## Mg2GeO4 (space group Imma), at 4 GPa
r2SCAN results
distance from oxygen to the furthest atom in its first coordination sphere: 2.030 Å
relative change in volume ΔV/V_0: -2.345 %